t-phase HfO<sub>2</sub> (space group P42/nmc) with 12.5 cation% Y and 6.25 cation% Mo, stress-free, one quasi-random Hf26Y4Mo2O64 cell; r2SCAN+rVV10 (remark: the tetragonal cell is distorted, and is tetragonal only on average); effective CN of Y: 7.6; average length of bonds to Y: 2.305 angstrom; effective CN of Hf: 6.7; average length of bonds to Hf: 2.141 angstrom; effective CN of Mo: 4.5; average length of bonds to Mo: 1.833 angstrom
(100)-oriented AgCl surface, reaction Ag* + Cl* + H(Me2amd)(g) → Ag vacancy + Ag(Me2amd)(g) + HCl(g) (Me2amd = N,N'-dimethylacetamidinate) at a top Ag atom (originally bonded to 4 Cl), 1.81 nm² cell; rev-vdW-DF2//r2SCAN+rVV10 (remark: r2SCAN+rVV10 missed its lab check on which materials etch; the whole slab distorted, so it may not be the real surface); overall reaction energy per atom removed: 3.39 eV
Si(100)-(2×1):F with one F per dimer Si atom, one impact of a neutral 5 eV F atom, incident along the normal, on a line that passes 1.31 Å from Si 2.5 Å below the top and 0.63 Å from Si 3.9 Å below the top, slab at 0 K, depths below the host's highest atom, negative above it; r2SCAN molecular dynamics (remark: one trajectory, not a mean); kinetic energy of the projectile at t = 1.2 fs: 5.24 eV; kinetic energy of the projectile at t = 9.9 fs: 5.26 eV; kinetic energy of the projectile at t = 18.5 fs: 5.28 eV; kinetic energy of the projectile at t = 27 fs: 5.40 eV; kinetic energy of the projectile at t = 35.4 fs: 5.92 eV; kinetic energy of the projectile at t = 43.3 fs: 6.83 eV
amorphous 2:1:3 indium-gallium-zinc oxide, O atom (neighbours Ga at 1.92 Å (which has 5 O), Zn at 1.94 Å (4 O), In at 2.10 Å (6 O)), defect-free, quenched sample 1, 1 eV broadening, energy scale calibrated to ZnO's measured peak; LAK with a full core hole on r2SCAN geometries (remark: not checked against measurements; a learned potential made the glass); absolute height of the 1st of 3 peaks in the oxygen K-edge absorption spectrum: 1.13 Mb; O K-edge XANES peak height (absolute cross section, 2nd of 3 peaks): 0.67 Mb; O K-edge XANES intensity at the top of peak 3 of 3 (as a cross section): 0.48 Mb